Calculated properties

* triclinic Ti4Ca4GeSi3O20 (P1): DFT-r2SCAN (remark: signs depend on the cell's orientation) piezoelectric strain constant d11 -0.1 pC/N, piezoelectric strain constant d12 4.5 pC/N, piezoelectric strain constant d13 -0.2 pC/N, piezoelectric strain constant d14 1.6 pC/N, piezoelectric strain constant d15 -1.2 pC/N, piezoelectric strain constant d16 -6.6 pC/N
* tetragonal AlZnBS4 (I-4): DFT-r2SCAN (remark: signs depend on the cell's orientation) piezoelectric strain constant d14 -1.9 pC/N, piezoelectric strain constant d15 0.1 pC/N, piezoelectric strain constant d31 0.6 pC/N, piezoelectric strain constant d36 -4.2 pC/N
* tetragonal B2AsP (P-4m2): DFT-r2SCAN (remark: signs depend on the cell's orientation) piezoelectric strain constant d15 -0.9 pC/N, piezoelectric strain constant d31 -0.5 pC/N
* monoclinic AlGa3N4 (Pm): DFT-r2SCAN (remark: signs depend on the cell's orientation) piezoelectric strain constant d31 0.0 pC/N, piezoelectric strain constant d32 0.1 pC/N, piezoelectric strain constant d33 -0.1 pC/N, piezoelectric strain constant d35 -3.0 pC/N
* tetragonal AlGaMgSe4 (I-4): r2SCAN+rVV10 and r2SCAN (remark: signs depend on the cell's orientation) piezoelectric strain constant d14 4.3 pC/N, piezoelectric strain constant d15 -1.0 pC/N, piezoelectric strain constant d31 -1.4 pC/N, piezoelectric strain constant d36 7.8 pC/N
* orthorhombic ZnSr2P2 (Cmc2_1): r2SCAN+rVV10 and r2SCAN (remark: signs depend on the cell's orientation) piezoelectric strain constant d15 -1.9 pC/N, piezoelectric strain constant d24 -24.9 pC/N, piezoelectric strain constant d31 4.3 pC/N, piezoelectric strain constant d32 -42.9 pC/N, piezoelectric strain constant d33 35.3 pC/N
* hexagonal Mo3WSe8 (P-6m2): r2SCAN+rVV10 and r2SCAN (remark: signs depend on the cell's orientation) piezoelectric strain constant d22 0.3 pC/N
* monoclinic Zr2Se3S3 (Pm): r2SCAN+rVV10 and r2SCAN (remark: signs depend on the cell's orientation) piezoelectric strain constant d31 0.1 pC/N, piezoelectric strain constant d32 0.1 pC/N, piezoelectric strain constant d33 0.8 pC/N, piezoelectric strain constant d35 -0.4 pC/N
* alpha-Zn3BO7P: DFT-r2SCAN (remark: signs depend on the cell's orientation) piezoelectric strain constant d11 3.6 pC/N, piezoelectric strain constant d12 1.9 pC/N, piezoelectric strain constant d13 -4.1 pC/N, piezoelectric strain constant d15 -19.0 pC/N, piezoelectric strain constant d24 11.0 pC/N, piezoelectric strain constant d26 -1.3 pC/N
* LaTiTaO6 (Pna21): DFT-r2SCAN (remark: signs depend on the cell's orientation) piezoelectric strain constant d15 2.7 pC/N, piezoelectric strain constant d24 -0.6 pC/N, piezoelectric strain constant d31 -0.6 pC/N, piezoelectric strain constant d32 -4.3 pC/N, piezoelectric strain constant d33 10.9 pC/N
* monoclinic TlSbP2Se6 (P2_1): r2SCAN+rVV10 and r2SCAN (remark: signs depend on the cell's orientation) piezoelectric strain constant d14 9.7 pC/N, piezoelectric strain constant d16 -18.9 pC/N, piezoelectric strain constant d21 -0.2 pC/N, piezoelectric strain constant d22 -23.1 pC/N, piezoelectric strain constant d23 8.0 pC/N, piezoelectric strain constant d25 3.0 pC/N
* chalcopyrite AlCuTe2: r2SCAN+rVV10 and r2SCAN (remark: signs depend on the cell's orientation) piezoelectric strain constant d14 -0.8 pC/N, piezoelectric strain constant d36 -0.6 pC/N
* monoclinic MgSb2F12 (C2): r2SCAN+rVV10 and r2SCAN (remark: signs depend on the cell's orientation) piezoelectric strain constant d14 3.6 pC/N, piezoelectric strain constant d16 2.7 pC/N, piezoelectric strain constant d21 1.3 pC/N, piezoelectric strain constant d22 -1.4 pC/N, piezoelectric strain constant d23 0.1 pC/N, piezoelectric strain constant d25 -3.2 pC/N
* triclinic VMnMg2O6 (P1): r2SCAN+U and HSE06 (remark: signs depend on the cell's orientation) piezoelectric strain constant d31 1.4 pC/N, piezoelectric strain constant d32 -1.7 pC/N, piezoelectric strain constant d33 -8.5 pC/N, piezoelectric strain constant d34 -2.8 pC/N, piezoelectric strain constant d35 1.1 pC/N, piezoelectric strain constant d36 3.0 pC/N
* cubic Cs3SbO3 (P2_13): r2SCAN+rVV10 and r2SCAN (remark: signs depend on the cell's orientation) piezoelectric strain constant d14 3.7 pC/N
* CoSi3P3 (P21): DFT-r2SCAN (remark: signs depend on the cell's orientation) piezoelectric strain constant d34 -0.3 pC/N, piezoelectric strain constant d36 -0.8 pC/N